PBE gives AlGa3O6 (R3) (+2% biaxial strain in the (0001) plane) a cell volume per atom of 10.0 Å³/atom.